HSE06 run on Sr2MgBi2 [Cmc2_1], (100) facet, 7.3 Å thick film finished: electron affinity = 3.51 eV
PBEsol run on Al2MoO6 [P42/mnm], (001) surface, 4.3 Å film finished: electron affinity = 4.05 eV
sX-LDA run on AgTlI2 [I4/mcm], (100) facet, 8.2 Å thick film finished: electron affinity = 4.39 eV
PBEsol run on SrCuBiS3 [P2_1/m], (001) facet, 8.4 Å thick film finished: electron affinity = 3.15 eV
PBEsol+D3(BJ) run on BaMgH4 [Cmcm], (110) facet, 7.9 Å thick film finished: electron affinity = 1.19 eV
HSE06+D3(BJ) run on ThNAt [P4/nmm], two-dimensional structure, 1-layer finished: electron affinity = 2.46 eV
r2SCAN+D3(BJ)+SOC run on FrLi2As [Pmmn], (010) facet, 7.0 Å thick film finished: electron affinity = 1.78 eV
HSE06 run on GeO2, (001) film, about 10 Å thick, with Se for the outermost O finished: electron affinity = 4.20 eV
PBEsol run on Ca2W2N5 [C2/m], (110) facet, 14.0 Å thick film finished: electron affinity = 1.87 eV
HSE06 run on CsTiSeS2 [P-1], (100) surface, 10.8 Å film finished: electron affinity = 3.54 eV
PBEsol run on Ra2TeH2 [I4/mmm], (101) surface, 4.2 Å film finished: electron affinity = 1.20 eV
rVV10 run on USeO5 [P21/m], sheet, 2 layers finished: electron affinity = 5.21 eV
LDA run on ordered In0.6Al0.4P0.2Sb0.8 [Cm], (010) facet, 4.4 Å thick film finished: electron affinity = 3.74 eV
LDA run on SnTe [Pnma], two-dimensional structure, 1-layer finished: electron affinity = 3.66 eV [lab value: SnTe (cubic, Fm-3m): electron affinity 4.5 eV (298 K)]
SCAN run on CuGaTe2, (110) slab, t ≈ 8 Å, outermost Te atoms replaced with Se finished: electron affinity = 3.98 eV
r2SCAN run on NaIBr2 [P6_3/mmc], (11-20) facet, 11.5 Å thick film finished: electron affinity = 4.50 eV
LDA run on HfTeH2 [R3m], (11-20) facet, 7.1 Å thick film finished: electron affinity = 4.18 eV
r2SCAN run on ordered GaP0.6As0.4 [Imm2], (100) facet, 7.8 Å thick film finished: electron affinity = 3.99 eV
HSE06 run on BiGaO3 [P2_1/c], (001) facet, 15.1 Å thick film finished: electron affinity = 2.18 eV
PBEsol+D3(BJ) run on Bi3PS3 [P2_1/m], (010) facet, 8.1 Å thick film finished: electron affinity = 4.33 eV
r2SCAN+rVV10 run on ZnO [I4cm], (110) surface, 13.5 Å film finished: electron affinity = 4.51 eV [lab value: ZnO (P63mc): electron affinity 4.35 eV (approximate)]
HSEsol run on K2Pd3Te4 [Fmmm], (001) facet, 20.2 Å thick film finished: electron affinity = 3.08 eV
r2SCAN run on Cs2Rb2HgBi2 [R-3m], (11-20) facet, 9.5 Å thick film finished: electron affinity = 2.24 eV
MS-PBEl run on Mo2SeTe3 [P2/m], sheet, 1 layer (remark: doubtful) finished: electron affinity = 3.63 eV